DFT results

a collision-limit estimate on CCSD(T)//PBE0-D3(BJ) run on gas-phase reaction MnCl(CO)5 → MnCl(CO)4 + CO (remark: not checked against measurements) finished: log10 of an upper bound on the high-pressure rate constant in s⁻¹ (200 °C) = 6.0, log10 of an upper bound on the high-pressure rate constant in s⁻¹ (300 °C) = 8.2, log10 of an upper bound on the high-pressure rate constant in s⁻¹ (400 °C) = 9.7
a collision-limit estimate on r2SCAN-D4//PBE0-D3(BJ) run on the gas-phase reaction [ZnCl(NH2)]2 → 2 ZnCl(NH2) (remark: not checked against measurements) finished: log10 of an upper bound on the high-pressure rate constant in s⁻¹ (200 °C) = 1.3, log10 of an upper bound on the high-pressure rate constant in s⁻¹ (300 °C) = 4.4, log10 of an upper bound on the high-pressure rate constant in s⁻¹ (400 °C) = 6.7